Calculated properties

[DFT-r2SCAN] amorphous Si75Al13Y12 oxynitride with 37% N (remark: a learned potential made the glass): static dielectric constant = 7.807
[DFT-r2SCAN] amorphous silicon boron oxynitride (Si0.91B0.09O0.467N0.992) (remark: a learned potential made the glass): static dielectric constant = 7.140
[DFT-r2SCAN] amorphous Hf0.51Zr0.25Al0.14Ti0.1O1.93 (remark: a learned potential made the glass): static dielectric constant = 18.874
[DFT-r2SCAN] amorphous SiH (atomic ratio Si:H = 58:42, density 1.797 g/cm³) (remark: a learned potential made the glass): static dielectric constant = 9.342
[DFT-r2SCAN] amorphous Ge0.41S0.22Te0.2Se0.17 (remark: a learned potential made the glass): static dielectric constant = 14.727
[DFT-r2SCAN] amorphous Si51Mg20B19Al10 oxynitride with 48% N (remark: a learned potential made the glass): static dielectric constant = 8.640
[DFT-r2SCAN] amorphous Sn70In24Ga6 oxide (remark: a learned potential made the glass): static dielectric constant = 15.441
[DFT-r2SCAN] amorphous As0.49Te0.3Se0.21 (remark: a learned potential made the glass): static dielectric constant = 15.870
[DFT-r2SCAN] amorphous As0.48Se0.31Ge0.21 (remark: a learned potential made the glass): static dielectric constant = 12.434
[DFT-r2SCAN] amorphous Si0.47B0.29Al0.16Ge0.08O1.78 (remark: a learned potential made the glass): static dielectric constant = 4.252
[DFT-r2SCAN] amorphous silicon aluminum oxynitride (Si0.94Al0.06O0.178N1.194) (remark: a learned potential made the glass): static dielectric constant = 8.159
[DFT-r2SCAN] amorphous Hf0.54Nb0.24Zr0.22O2.12 (remark: a learned potential made the glass): static dielectric constant = 20.612